We ran r2SCAN meta-GGA on P substituting on the Al site at the (211) twin interface in the θ phase CuAl2 (on an Al site at a distance of 1.5 Å from the grain boundary plane, 1 solute atom per 0.74 nm² of boundary) (remark: not checked against measurements) and found that its segregation energy from a substitutional site in bulk CuAl2 (negative if bound) is -0.12 eV.